Simulation summary

Within r2SCAN+D3(BJ), a neutral Na monovacancy (site 2 of 2) in Na3BrI2 [Immm] (periodic cell with 30 atoms) (remark: doubtful) is found to have a total spin moment per cell of 0.500 μB and a largest atomic spin magnetic moment of 0.075 μB. Ti6CN3 (001) [P21/m] (thickness t = 8.3 Å) was studied in DFT-r2SCAN, where its electronic DOS in a window of about ±0.2 eV centered on the Fermi energy equals 0.610 states/eV per atom.